Simulation summary

When HfCoSi (Pnma) is calculated with DFT (r2SCAN), the mass per unit volume is 10.25 g/cm³, the formation energy with respect to competing phases is -50 meV atom⁻¹, the cohesive energy is 6.06 eV per atom and the electronic DOS g(E_F) is 0.40 per eV per atom. When Ag4Ga3Ru(SO4)8 (C2/m) is calculated with r²SCANh, the mass per unit volume is 4.22 g/cm³ and the formation energy with respect to competing phases is -7 meV atom⁻¹. In the lab, Ge0.5Na0.5Sb0.5Te1.5 (alloy, cubic, Fm-3m) shows a density of 5.64 g/cm³ (calculated from lattice parameters; quenched, metastable). When NaGeSbTe3 (P3m1) is calculated with DFT (r2SCAN), the mass per unit volume is 5.49 g/cm³, the formation energy with respect to competing phases is 34 meV atom⁻¹ and the cohesive energy is 2.74 eV per atom. When V3W4Mo4 (C2/m) is calculated with DFT (r2SCAN), the mass per unit volume is 12.74 g/cm³, the formation energy with respect to competing phases is 16 meV atom⁻¹, the cohesive energy is 6.31 eV per atom and the electronic DOS g(E_F) is 0.44 per eV per atom. In experiments on CoTe2 (marcasite, Pnnm), the density is 8 g/cm³ (from X-ray cell) and the cohesive energy is 3.1 eV per atom (atomization enthalpy at 298 K, emf cell). When 1T-CoTe2 is calculated with r²SCAN+rVV10, the mass per unit volume is 7.74 g/cm³, the formation energy with respect to competing phases is 21 meV atom⁻¹, the cohesive energy is 3.50 eV per atom and the electronic DOS g(E_F) is 0.45 per eV per atom. We ran r²SCAN+rVV10 on AgIn36Te17Se18 (Cm) and found that its mass per unit volume is 5.66 g/cm³, its formation energy with respect to competing phases is 42 meV atom⁻¹, its cohesive energy is 3.13 eV per atom and its electronic DOS g(E_F) is 0.10 per eV per atom. We ran DFT (r2SCAN) on Ba11In6O3 (I4/mcm) and found that its mass per unit volume is 5.56 g/cm³, its formation energy with respect to competing phases is -7 meV atom⁻¹, its cohesive energy is 3.48 eV per atom and its electronic DOS g(E_F) is 0.66 per eV per atom. We ran DFT (r2SCAN) on Au2GaBO4 (I-4) and found that its mass per unit volume is 9.73 g/cm³, its formation energy with respect to competing phases is 370 meV atom⁻¹ and its cohesive energy is 4.53 eV per atom. When HfZrCo4B4 (P4/mmm) is calculated with DFT (r2SCAN), the mass per unit volume is 9.01 g/cm³, the formation energy with respect to competing phases is 19 meV atom⁻¹, the cohesive energy is 6.19 eV per atom and the electronic DOS g(E_F) is 0.32 per eV per atom. We ran DFT (r2SCAN) on Sr4SnO6 (R-3c) and found that its mass per unit volume is 5.51 g/cm³, its formation energy with respect to competing phases is 25 meV atom⁻¹ and its cohesive energy is 5.24 eV per atom. We ran DFT (r2SCAN) on CuPt-ordered Ga0.5Al0.5As and found that its mass per unit volume is 4.48 g/cm³, its formation energy with respect to competing phases is 3 meV atom⁻¹ and its cohesive energy is 3.58 eV per atom. When YAu2Si2 (I4/mmm) is calculated with DFT (PBEsol), the mass per unit volume is 9.94 g/cm³, the formation energy with respect to competing phases is -21 meV atom⁻¹ and the electronic DOS g(E_F) is 0.24 per eV per atom. We ran r²SCAN+rVV10 on Li3Hg3Sn (R3m) and found that its mass per unit volume is 9.19 g/cm³, its formation energy with respect to competing phases is 28 meV atom⁻¹, its cohesive energy is 1.81 eV per atom and its electronic DOS g(E_F) is 0.31 per eV per atom. When Hf3SiC (Cmcm) is calculated with DFT (r2SCAN), the mass per unit volume is 11.65 g/cm³, the formation energy with respect to competing phases is 40 meV atom⁻¹, the cohesive energy is 7.14 eV per atom and the electronic DOS g(E_F) is 0.47 per eV per atom. We ran DFT (r2SCAN) on SrCaHf7O16 (R3) and found that its mass per unit volume is 8.78 g/cm³, its formation energy with respect to competing phases is 5 meV atom⁻¹ and its cohesive energy is 7.49 eV per atom. Experiment gives ZnAl2S4 (Fd-3m) a density of 3.3 g/cm³ (spinel). When alpha-ZnAl2S4 is calculated with DFT (r2SCAN), the mass per unit volume is 3.27 g/cm³, the formation energy with respect to competing phases is -27 meV atom⁻¹ and the cohesive energy is 4.13 eV per atom. When Sc4GeN3 (P63/mmc) is calculated with DFT (r2SCAN), the mass per unit volume is 4.59 g/cm³, the formation energy with respect to competing phases is 31 meV atom⁻¹, the cohesive energy is 6.12 eV per atom and the electronic DOS g(E_F) is 0.14 per eV per atom. When K2PdAs2 (Cmcm) is calculated with r²SCAN+rVV10, the mass per unit volume is 4.05 g/cm³, the formation energy with respect to competing phases is -68 meV atom⁻¹ and the cohesive energy is 3.09 eV per atom. When RbFeCl4 (Pnma) is calculated with r²SCAN+U+rVV10, the mass per unit volume is 2.64 g/cm³ and the formation energy with respect to competing phases is 1 meV atom⁻¹. When Sn2OF5 (C2/m) is calculated with r²SCAN+rVV10, the mass per unit volume is 5.16 g/cm³, the formation energy with respect to competing phases is -13 meV atom⁻¹ and the cohesive energy is 4.31 eV per atom. We ran DFT (r2SCAN) on ThFeCo4Si3 (P63/m) and found that its mass per unit volume is 8.44 g/cm³, its formation energy with respect to competing phases is 164 meV atom⁻¹, its cohesive energy is 5.27 eV per atom and its electronic DOS g(E_F) is 0.48 per eV per atom. When Mg3AlMo4N8 (P63/mmc) is calculated with DFT (r2SCAN), the mass per unit volume is 6.49 g/cm³, the formation energy with respect to competing phases is 89 meV atom⁻¹, the cohesive energy is 5.33 eV per atom and the electronic DOS g(E_F) is 0.24 per eV per atom. As measured, Ho3Al5O12 (Ia-3d) has a density of 6.297 g/cm³ (garnet). When Ho3Al5O12 (Ia-3d) is calculated with hybrid DFT (HSE06), the mass per unit volume is 6.38 g/cm³ and the formation energy with respect to competing phases is -24 meV atom⁻¹. When B2 ScMg (Pm-3m) is calculated with DFT (r2SCAN), the mass per unit volume is 2.47 g/cm³, the formation energy with respect to competing phases is -4 meV atom⁻¹, the cohesive energy is 2.91 eV per atom and the electronic DOS g(E_F) is 1.15 per eV per atom.